Computed values

zinc-blende GeSi, Sc_Ge
functional: r²SCAN
remark: this charge state isn't settled
nearest-neighbour Sc–Si distance, charge state +1: 2.58 Å
distance of the Sc atom from the lattice site, charge +1: 0.88 Å